First-principles data

monoclinic AgTeO4 (P2/m)
functional: r²SCAN+rVV10
computed minimum direct energy gap: 0.84 eV
computed band gap in the presence of spin-orbit coupling: 0.76 eV

orthorhombic FrGdZnSe3 (Cmcm)
functional: r²SCAN+rVV10
zz component of the Zn electric-field-gradient tensor in its principal axis system: -3.94 ×10²¹ V/m²
asymmetry parameter of the electric field gradient at Zn: 0.14
abs(CQ) for Zn: 11.6 MHz
highest pure quadrupole resonance frequency of zinc: 3.48 MHz

trigonal Fr2RbAt3 (P-3m1)
functional: r²SCAN shifted to the HSE06 gap+SOC
n⊥c (λ = 589 nm): 1.90
real part of the refractive index for E ∥ c at 589 nm: 1.91

SrCaMgAsP (Cmc21)
functional: r²SCAN+rVV10
NN Mg–As separation: 2.60 angstrom
NN Mg–P separation: 2.64 angstrom
NN Ca–As separation: 2.93 angstrom
NN Sr–As separation: 3.14 angstrom

cubic Sc3Rh4Ga8 (Fm-3m)
functional: DFT (r2SCAN)
interband part of Im ε(ω) at a photon energy of 0.5 eV: 80
interband part of Im ε(ω) at a photon energy of 0.75 eV: 38
interband part of Im ε(ω) at a photon energy of 1 eV: 22
interband part of Im ε(ω) at a photon energy of 1.25 eV: 16
interband part of Im ε(ω) at a photon energy of 1.5 eV: 18
interband part of Im ε(ω) at a photon energy of 2 eV: 15

tetragonal Ti3Cu4Si6 (I4/mmm)
functional: DFT (r2SCAN)
absorptive part ε2 of the interband dielectric function averaged from 800 to 2500 nm: 40

tetragonal VFeZn2 (I4/mmm)
functional: DFT (r2SCAN)
400–700 nm absorption cross section per volume of a sphere in water in the small-particle limit: 14 μm²/μm³
700–1350 nm absorption cross section per volume of a sphere in water in the small-particle limit: 5.2 μm²/μm³

orthorhombic MoSi (Pnma)
functional: DFT (r2SCAN)
remark: metallic, and in good metals electrons carry most of the heat
Pugh's ductility index (B/G): 1.69
longitudinal elastic wave velocity (vl): 7.49 km/s
shear sound velocity: 4.31 km/s
mean sound speed: 4.79 km/s
Debye temperature θD: 591 K
amorphous limit of the lattice thermal conductivity: 1.5 W m-1 K-1